r²SCAN+D3(BJ)-ATM gives Hg6S2Te3Se in No. 1 an E_mix (ref. Hg3SSe2 and Hg3STe2, both Cc) of 2.901 meV/atom.